Simulation summary

RPBE-D3//r2SCAN+rVV10 run on dimethylaluminium chloride on Si(111) terminated by one Cl per top-layer Si atom, coverage 0.87 per nm², intact (remark: not checked against measurements; counts from the monomer, though the vapour can be largely dimers) finished: binding energy to the surface (negative if bound) = -0.34 eV
r2SCAN+rVV10 run on CoCp(CO)2 adsorbed on amorphous SiO2 with 4.1 OH per nm², coverage 0.69 per nm², intact (remark: this method missed its lab check; one small patch, and a learned potential made the glass; the surface is metastable, as it has a lower form) finished: binding energy to the surface (negative if bound) = -0.90 eV
r2SCAN+rVV10 run on SiH2(NEt2)2 adsorbed on hydroxylated α-Al2O3(0001), with 15.3 bridging OH per nm², coverage 0.73 per nm², intact (remark: not checked against measurements) finished: binding energy to the surface (negative if bound) = -0.84 eV
r2SCAN+rVV10 run on MeSO3H adsorbed on W(110), with half a layer of O in threefold hollows (2×1), coverage 0.88 per nm², intact (remark: not checked against measurements; at best metastable, as a reacted form is lower in r2SCAN+rVV10) finished: binding energy to the surface (negative if bound) = -1.16 eV
optB88-vdW//rev-vdW-DF2 run on CHCOH on Ru(101̄5) (remark: the same calculation in rev-vdW-DF2 missed its lab check) finished: ΔE_ads (negative for stable adsorption) = -3.65 eV, formation energy relative to CH₄(g), H₂O(g) and H₂(g) = 1.78 eV
ωB97M-V//r2SCAN+rVV10 run on AlCl₃ on a-Si₃N₄ with 4.3 F and 4.3 NH per nm², coverage 0.86 per nm², intact (remark: not checked against measurements; one small patch, and a learned potential made the glass; counts from the monomer, though the vapour can be largely dimers; the surface is metastable, as it has a lower form) finished: binding energy to the surface (negative if bound) = -1.77 eV
ωB97M-V//r2SCAN+rVV10 run on ZnMe2 adsorbed on bare wurtzite ZnO(10-10), coverage 0.75 per nm², intact (remark: not checked against measurements; at best metastable, as a reacted form is lower in r2SCAN+rVV10) finished: binding energy to the surface (negative if bound) = -1.37 eV
HSE06-D3//r2SCAN+rVV10 run on EtOH adsorbed on Ge(100)-(2×1), with one Cl on each dimer atom, coverage 0.78 per nm², intact (remark: not checked against measurements) finished: binding energy to the surface (negative if bound) = -0.35 eV
rev-vdW-DF2 run on BF3 adsorbed on bare Rh(111), coverage 1.01 per nm², intact (remark: the same calculation in r2SCAN+rVV10 missed its lab check) finished: binding energy to the surface (negative if bound) = -0.21 eV
rev-vdW-DF2 run on C₂H₆ on Cu(111) (remark: this method missed its lab check) finished: ΔE_ads (negative for stable adsorption) = -0.20 eV, ΔE_form (ref. CH₄(g) and H₂(g)) = 0.51 eV
RPBE-D3//r2SCAN+rVV10 run on hexafluorobutadiene adsorbed on hydroxylated monoclinic HfO2(-111), with 2.3 terminal OH and 2.3 bridging OH per nm², coverage 0.76 per nm², intact (remark: not checked against measurements; a bond of the surface opens) finished: binding energy to the surface (negative if bound) = -0.37 eV
RPA@PBEsol//r2SCAN+rVV10 run on H2O adsorbed on bare Si0.5Ge0.5(100), with buckled dimers (p(2×2)), coverage 0.82 per nm², intact (remark: this method missed its lab check; one random arrangement of the alloy) finished: binding energy to the surface (negative if bound) = -0.70 eV
optB88-vdW//rev-vdW-DF2 run on MoBr3 adsorbed on Mo(110) precovered with 5.3 I per nm², 1.12 nm² cell (remark: the same calculation in rev-vdW-DF2 missed its lab check on clean surfaces; the layer rearranges into a higher form than its reference, and a lower one may exist) finished: ΔE_ads (negative for stable adsorption) = -3.80 eV
RPA+rSE@PBEsol//r2SCAN+rVV10 run on pyridine adsorbed on hydroxylated anatase TiO2(001), with 4.7 terminal OH per nm², coverage 0.78 per nm², intact (remark: not checked against measurements; the real surface's reconstruction is left out) finished: binding energy to the surface (negative if bound) = -1.10 eV
RPBE//rev-vdW-DF2 run on N₂ adsorbed on the (110) facet of Mo₅Si₃ with Si as the terminating layer (remark: the same calculation in rev-vdW-DF2 missed its lab check) finished: ΔE_ads (negative for stable adsorption) = -0.05 eV, ΔE_form (ref. NH₃(g) and H₂(g)) = 1.56 eV
r2SCAN+rVV10 run on acetylacetone (enol) adsorbed on Co(0001), with a full layer of H in fcc hollows, coverage 1.19 per nm², intact (remark: not checked against measurements) finished: binding energy to the surface (negative if bound) = -0.63 eV
RPBE run on N₂H₄ on the bare (001) surface of TiSi₂ in the C54 structure, coverage 0.64 per nm², intact (remark: not checked against measurements; the thin slab distorts; the surface is metastable, as it has a lower form) finished: binding energy to the surface (negative if bound) = -0.84 eV
ωB97M-V//r2SCAN+rVV10 run on otherwise bare Cu₂O(111) slab with adsorbed methanol, coverage 0.81 per nm², intact finished: binding energy to the surface (negative if bound) = -1.42 eV
RPBE-D3//r2SCAN+rVV10 run on AlCl3 adsorbed on AlN(0001), with OH on three in four of the top Al atoms and H2O on the rest, coverage 1.00 per nm², intact (remark: not checked against measurements; the slab has an unscreened polarization field; counts from the monomer, though the vapour can be largely dimers; the surface is metastable, as it has a lower form; a bond of the surface opens) finished: binding energy to the surface (negative if bound) = -2.29 eV
RPBE-D3//r2SCAN+rVV10 run on BCl₃ adsorbate on a hydroxylated In₂O₃(111) surface (bixbyite structure) with a bridging OH coverage of 3.4 per nm², coverage 0.56 per nm², intact (remark: not checked against measurements) finished: binding energy to the surface (negative if bound) = -1.90 eV
RPBE//rev-vdW-DF2 run on C6H6 adsorbed on Si-terminated tetragonal MoSi2(112) precovered with 16.9 Si per nm², 1.24 nm² cell (remark: the same calculation in rev-vdW-DF2 missed its lab check on clean surfaces; the surface itself rearranges; the layer rearranges into a lower form than its reference; the layer has a lower arrangement that the search missed) finished: ΔE_ads (negative for stable adsorption) = 0.37 eV, adsorption energy penalty vs. the clean surface (positive = weaker binding) = 0.13 eV
optB88-vdW//rev-vdW-DF2 run on AlH₂F adsorbed on the (100) facet of RuAl with Al as the terminating layer (remark: the same calculation in rev-vdW-DF2 missed its lab check) finished: ΔE_ads (negative for stable adsorption) = -2.38 eV, ΔE_f (vs. Al(s), HF(g), H₂(g)) = -3.05 eV
rev-vdW-DF2 run on adsorbed CH₃NH₂ on Ni/Si-terminated NiSi(111) (remark: this method missed its lab check) finished: ΔE_ads (negative for stable adsorption) = -1.47 eV, formation energy relative to CH₄(g), NH₃(g) and H₂(g) = -0.43 eV
r2SCAN+rVV10 run on Pt(111) with adsorbed CF₂ and no other surface species or termination layer, coverage 0.94 per nm², intact (remark: this method missed its lab check) finished: binding energy to the surface (negative if bound) = -3.04 eV
rev-vdW-DF2 run on SiBr₄ adsorbed on a bare CoSi₂(111) slab with a Si-Co-Si surface trilayer, coverage 0.91 per nm², intact (remark: not checked against measurements; at best metastable, as a reacted form is lower in r2SCAN+rVV10) finished: binding energy to the surface (negative if bound) = -0.48 eV
ωB97M-V//r2SCAN+rVV10 run on adsorbed CO on 4H-SiC(0001):OH with every surface Si site bearing one OH, coverage 1.02 per nm², intact (remark: not checked against measurements; an idealized termination) finished: binding energy to the surface (negative if bound) = -0.14 eV
r2SCAN+rVV10//rev-vdW-DF2 run on adsorbed AlF₃ on Al/Ni-terminated NiAl(110) (remark: the same calculation in rev-vdW-DF2 missed its lab check) finished: ΔE_ads (negative for stable adsorption) = -2.20 eV, ΔE_f (vs. Al(s), HF(g), H₂(g)) = -5.99 eV